CH3CH(CH3)OH* → CH3CH(CH3)O* + H* step on iridium(111) carrying 2.5 preadsorbed N,N'-dimethylacetamidinate (Me-amd) ligands per nm², 1.61 nm² cell, Me-amd: N,N'-dimethylacetamidinate; harmonic transition-state theory on optB88-vdW//rev-vdW-DF2 (remark: the same calculation in rev-vdW-DF2 missed its lab check on clean surfaces' barriers; may be too fast, as any rise to the separated fragments isn't counted); log10(k1/s⁻¹), forward step, T = 200 °C 5.6; log10(k1/s⁻¹), forward step, T = 300 °C 6.7; log10(k1/s⁻¹), forward step, T = 400 °C 7.4
reaction Co(acac)3* → Co(acac)2* + acac* on Co/Si-terminated CoSi2(110), acac: acetylacetonate; harmonic transition-state theory on optB88-vdW//rev-vdW-DF2 (remark: the same calculation in rev-vdW-DF2 missed its lab check on barriers; DFT didn't follow the whole path); log10(k1/s⁻¹), forward step, T = 200 °C 7.5; log10(k1/s⁻¹), forward step, T = 300 °C 8.7; log10(k1/s⁻¹), forward step, T = 400 °C 9.6; lg(k_rev/s⁻¹) at 300 °C, site-normalised, unit coverages -9.8; reactive sticking coefficient at 300 °C (log10) 0.0
decomposition of surface-bound CH3CH2I to surface-bound C2H5 and I on Rh(111) already carrying 5.0 I adatoms per nm², 1.01 nm² of surface per periodic cell; harmonic transition-state theory on optB88-vdW//rev-vdW-DF2 (remark: the same calculation in rev-vdW-DF2 missed its lab check on clean surfaces' barriers); log10(k1/s⁻¹), forward step, T = 200 °C 6.4; log10(k1/s⁻¹), forward step, T = 300 °C 7.6; log10(k1/s⁻¹), forward step, T = 400 °C 8.5; lg(k_rev/s⁻¹) at 300 °C, site-normalised, unit coverages 5.2
surface step RuF5* + B* → RuF4* + BF* on an Ru(0001) slab carrying 23.6 preadsorbed B atoms per nm², 1.02 nm² of surface per periodic cell; harmonic transition-state theory on rev-vdW-DF2 (remark: this method missed its lab check on clean surfaces' barriers; the surface itself rearranges; the layer rearranges into a higher form than its reference, and a lower one may exist; an adsorbed state may be short-lived; it may split as it lands; the layer has a lower arrangement that the search missed; the search may have missed a lower arrangement of the layer; only an estimate, as no saddle converged; may be too fast, as any rise to the separated fragments isn't counted); base-10 logarithm of the per-site forward rate constant in s⁻¹ at 200 °C and unit coverages 13.0; base-10 logarithm of the per-site forward rate constant in s⁻¹ at 300 °C and unit coverages 13.1; base-10 logarithm of the per-site forward rate constant in s⁻¹ at 400 °C and unit coverages 13.1
CH3N* → CH2N* + H* on Pt(111); harmonic transition-state theory on RPBE//rev-vdW-DF2; log10(k1/s⁻¹), forward step, T = 200 °C -0.1; log10(k1/s⁻¹), forward step, T = 300 °C 2.2; log10(k1/s⁻¹), forward step, T = 400 °C 3.8; lg(k_rev/s⁻¹) at 300 °C, site-normalised, unit coverages 4.9
surface reaction SiH2Br2(ads) → SiHBr2(ads) + H(ads) on C49-TiSi2(021) with Si termination (lattice parameters a < c < b); harmonic transition-state theory on r²SCAN+rVV10//rev-vdW-DF2 (remark: the same calculation in rev-vdW-DF2 missed its lab check on barriers; the path may rise further; only an estimate, as no saddle converged); log10(k1/s⁻¹), forward step, T = 200 °C 8.7; log10(k1/s⁻¹), forward step, T = 300 °C 9.3; log10(k1/s⁻¹), forward step, T = 400 °C 9.6; lg(k_rev/s⁻¹) at 300 °C, site-normalised, unit coverages -0.8; reactive sticking coefficient at 300 °C (log10) -4.0
reaction Hf(HN(CH3)2)(N(CH3)2)3(NH)* → Hf(N(CH3)2)3(NH)* + HN(CH3)2* on Hf/N-terminated HfN(100); harmonic transition-state theory on rev-vdW-DF2 (remark: this method missed its lab check on barriers; no saddle was found on the path); log10(k1/s⁻¹), forward step, T = 200 °C 7.2; log10(k1/s⁻¹), forward step, T = 300 °C 8.4; log10(k1/s⁻¹), forward step, T = 400 °C 9.2; lg(k_rev/s⁻¹) at 300 °C, site-normalised, unit coverages 2.0
Al(CH3O)I2(ads) → Al(CH3O)I(ads) + I(ads) on Al-terminated D023-ZrAl3(110); harmonic transition-state theory on r²SCAN+rVV10//rev-vdW-DF2 (remark: the same calculation in rev-vdW-DF2 missed its lab check on barriers); log10(k1/s⁻¹), forward step, T = 200 °C 11.8; log10(k1/s⁻¹), forward step, T = 300 °C 11.9; log10(k1/s⁻¹), forward step, T = 400 °C 12.0; lg(k_rev/s⁻¹) at 300 °C, site-normalised, unit coverages 11.9; reactive sticking coefficient at 300 °C (log10) 0.0
Ni(CH2CHCH2)2(a) → Ni(CH2CHCH2)(a) + CH2CHCH2(a) on Si-terminated NiSi2(111) with 5.2 adsorbed CH3 per nm², 1.15 nm² of surface per periodic cell; harmonic transition-state theory on optB88-vdW//rev-vdW-DF2 (remark: the same calculation in rev-vdW-DF2 missed its lab check on clean surfaces' barriers; the barrier may be too high, as the path starts above the reactants' lowest state; the saddle has no imaginary mode on a rigid slab; may be too fast, as any rise to the separated fragments isn't counted); log10(k1/s⁻¹), forward step, T = 200 °C 9.2; log10(k1/s⁻¹), forward step, T = 300 °C 9.9; log10(k1/s⁻¹), forward step, T = 400 °C 10.4; log10(sr) at 300 °C, with sr the reactive sticking coefficient without blocking by the layer 0.0
reaction NiCp(NO)* → Ni(Cp)* + NO* on Al/Ni-terminated NiAl(110) precovered with 4.3 C2H5 per nm², 0.94 nm² of surface per periodic cell; harmonic transition-state theory on optB88-vdW//rev-vdW-DF2 (remark: the same calculation in rev-vdW-DF2 missed its lab check on clean surfaces' barriers; the layer rearranges into a higher form than its reference, and a lower one may exist; the barrier may be too high, as the path starts above the reactants' lowest state; may be too fast, as any rise to the separated fragments isn't counted); log10(k1/s⁻¹), forward step, T = 200 °C 4.6; log10(k1/s⁻¹), forward step, T = 300 °C 6.1; log10(k1/s⁻¹), forward step, T = 400 °C 7.2
I-loss step SiI3OCH(CH2N(CH3)2)(CH3)* → SiI2OCH(CH2N(CH3)2)(CH3)* + I* on the mixed Ni/Si-terminated NiSi(010) slab (axes b < a < c); harmonic transition-state theory on rev-vdW-DF2 (remark: this method missed its lab check on barriers; the surface itself rearranges; it probably has a faster way to split); log10(k1/s⁻¹), forward step, T = 200 °C 10.8; log10(k1/s⁻¹), forward step, T = 300 °C 11.1; log10(k1/s⁻¹), forward step, T = 400 °C 11.4; lg(k_rev/s⁻¹) at 300 °C, site-normalised, unit coverages -4.4
the reaction AlCl2* → AlCl* + Cl* on Al/Cu-terminated θ-CuAl2(101); harmonic transition-state theory on RPBE//rev-vdW-DF2; log10(k1/s⁻¹), forward step, T = 200 °C 9.2; log10(k1/s⁻¹), forward step, T = 300 °C 9.7; log10(k1/s⁻¹), forward step, T = 400 °C 10.1; lg(k_rev/s⁻¹) at 300 °C, site-normalised, unit coverages 8.3
dissociation of adsorbed AlH2(N(CH3)2) into adsorbed AlH(N(CH3)2) and an adsorbed H atom on the Al/Ru-terminated (110) surface of RuAl; harmonic transition-state theory on RPBE//rev-vdW-DF2; log10(k1/s⁻¹), forward step, T = 200 °C 12.2; log10(k1/s⁻¹), forward step, T = 300 °C 12.4; log10(k1/s⁻¹), forward step, T = 400 °C 12.5; reactive sticking coefficient at 300 °C (log10) 0.0
SiFCH3* → CH3* + SiF* on Si-terminated Mo5Si3(110); harmonic transition-state theory on r²SCAN+rVV10//rev-vdW-DF2 (remark: the same calculation in rev-vdW-DF2 missed its lab check on barriers); log10(k1/s⁻¹), forward step, T = 200 °C -4.1; log10(k1/s⁻¹), forward step, T = 300 °C -1.3; log10(k1/s⁻¹), forward step, T = 400 °C 0.7; lg(k_rev/s⁻¹) at 300 °C, site-normalised, unit coverages 2.2
the reaction Si3H8* → SiH3SiH2SiH2* + H* on Si-terminated Mo3Si(110) precovered with 7.4 Br per nm², 1.35 nm² cell; harmonic transition-state theory on rev-vdW-DF2 (remark: this method missed its lab check on clean surfaces' barriers; it may split as it lands; the layer rearranges into a higher form than its reference, and a lower one may exist; only an estimate, as no saddle converged); log10(k1/s⁻¹), forward step, T = 200 °C 0.1; log10(k1/s⁻¹), forward step, T = 300 °C 1.9; log10(k1/s⁻¹), forward step, T = 400 °C 3.2
loss of one I atom from adsorbed CH3CH2I to the Mo(110) surface, leaving C2H5* and I*, at a chlorine precoverage of 8.9 atoms per nm², 1.12 nm² of surface per periodic cell; harmonic transition-state theory on rev-vdW-DF2 (remark: this method missed its lab check on clean surfaces' barriers; the barrier may be too high, as the path starts above the reactants' lowest state; the saddle is mainly another motion than the bond's breaking); log10(k1/s⁻¹), forward step, T = 200 °C -3.1; log10(k1/s⁻¹), forward step, T = 300 °C -0.4; log10(k1/s⁻¹), forward step, T = 400 °C 1.4; log10(sr) at 300 °C, with sr the reactive sticking coefficient without blocking by the layer -14.2
SiH3CH3(a) → CH3(a) + SiH3(a) on Si-terminated TaSi2(10-12) with 7.9 adsorbed CH3O per nm², 1.53 nm² of surface per periodic cell; harmonic transition-state theory on r²SCAN+rVV10//rev-vdW-DF2 (remark: the same calculation in rev-vdW-DF2 missed its lab check on clean surfaces' barriers; the surface itself rearranges; the layer rearranges into a lower form than its reference; an adsorbed state may be short-lived; it may split as it lands; the layer has a lower arrangement that the search missed; the barrier may be too high, as the path starts above the reactants' lowest state; counts from the reactant's rearranged layer; the top may be too high, as its layer is in a higher form than the reactant's; the search may have missed a lower arrangement of the layer; may include a further rebuilding of the surface); log10(k1/s⁻¹), forward step, T = 200 °C -27.6; log10(k1/s⁻¹), forward step, T = 300 °C -21.0; log10(k1/s⁻¹), forward step, T = 400 °C -16.4
the reaction Mo(PF3)2* → Mo(PF3)* + PF3* on Mo/N-terminated β-Mo2N(001); harmonic transition-state theory on rev-vdW-DF2 (remark: this method missed its lab check on barriers; the barrier may be far too high, as the path may not begin at the reactant's lowest pose; no saddle, as the path falls straight to the products); log10(k1/s⁻¹), forward step, T = 200 °C 4.8; log10(k1/s⁻¹), forward step, T = 300 °C 6.2; log10(k1/s⁻¹), forward step, T = 400 °C 7.3; lg(k_rev/s⁻¹) at 300 °C, site-normalised, unit coverages 8.2
the reaction Ta(CH3O)4N* → Ta(CH3O)3N* + CH3O* on N-terminated ε-TaN(10-11); harmonic transition-state theory on RPBE//rev-vdW-DF2; log10(k1/s⁻¹), forward step, T = 200 °C 9.3; log10(k1/s⁻¹), forward step, T = 300 °C 10.1; log10(k1/s⁻¹), forward step, T = 400 °C 10.6; lg(k_rev/s⁻¹) at 300 °C, site-normalised, unit coverages -0.7
reaction Ni(CH2CHCH2)(Cp)* → Ni(cyclo[CCHCHCHCH])(CH2CHCH2)* + H* on Ni-terminated δ-Ni2Si(100) (axes b < a < c) precovered with 2.9 N(CH3)2 per nm², 1.05 nm² of surface per periodic cell; harmonic transition-state theory on rev-vdW-DF2 (remark: this method missed its lab check on clean surfaces' barriers; the layer rearranges into a higher form than its reference, and a lower one may exist; an adsorbate's ring lies on the surface, and has nearly left its metal; may be too fast, as any rise to the separated fragments isn't counted); log10(k1/s⁻¹), forward step, T = 200 °C 6.0; log10(k1/s⁻¹), forward step, T = 300 °C 7.5; log10(k1/s⁻¹), forward step, T = 400 °C 8.5
dissociation step *CH3OH → *CH3 + *OH on the (0001) facet of Ti5Si3 terminated by both Si and Ti; harmonic transition-state theory on RPBE//rev-vdW-DF2 (remark: the program warned about an electronic state); log10(k1/s⁻¹), forward step, T = 200 °C 3.7; log10(k1/s⁻¹), forward step, T = 300 °C 5.3; log10(k1/s⁻¹), forward step, T = 400 °C 6.5; lg(k_rev/s⁻¹) at 300 °C, site-normalised, unit coverages -17.7; reactive sticking coefficient at 300 °C (log10) -6.8
ring-opening step cyclo[C(CH)CCCHCH]* → CHC(C)CHCHC* on the Al-terminated Ni2Al3(10-11) surface; harmonic transition-state theory on r²SCAN+rVV10//rev-vdW-DF2 (remark: the same calculation in rev-vdW-DF2 missed its lab check on barriers; the saddle has no imaginary mode on a rigid slab; the barrier may be too low, as DFT didn't follow the whole path); log10(k1/s⁻¹), forward step, T = 200 °C 0.0; log10(k1/s⁻¹), forward step, T = 300 °C 2.3; log10(k1/s⁻¹), forward step, T = 400 °C 3.9; base-10 logarithm of the reverse reaction rate constant in s⁻¹ at 300 °C 4.1
Si3H8* → SiH3SiH2SiH2* + H* step on Si-terminated t-MoSi2(112) at a N(CH3)2 precoverage of 4.0 nm⁻², 1.24 nm² of surface per periodic cell; harmonic transition-state theory on optB88-vdW//rev-vdW-DF2 (remark: the same calculation in rev-vdW-DF2 missed its lab check on clean surfaces' barriers); log10(k1/s⁻¹), forward step, T = 200 °C 2.9; log10(k1/s⁻¹), forward step, T = 300 °C 4.5; log10(k1/s⁻¹), forward step, T = 400 °C 5.7; lg(k_rev/s⁻¹) at 300 °C, site-normalised, unit coverages 1.8; log10(sr) at 300 °C, with sr the reactive sticking coefficient without blocking by the layer -7.3
Al(CH3)3* → Al(CH3)2* + CH3* step on a mixed Al/Rh-terminated RhAl(110) slab carrying 3.0 co-adsorbed PF3 per nm², 1.01 nm² of surface per periodic cell; harmonic transition-state theory on optB88-vdW//rev-vdW-DF2 (remark: the same calculation in rev-vdW-DF2 missed its lab check on clean surfaces' barriers; a bond is so stretched that an adsorbate may be little more than its pieces; an adsorbed state may be short-lived); log10(k1/s⁻¹), forward step, T = 200 °C 12.2; log10(k1/s⁻¹), forward step, T = 300 °C 12.3; log10(k1/s⁻¹), forward step, T = 400 °C 12.4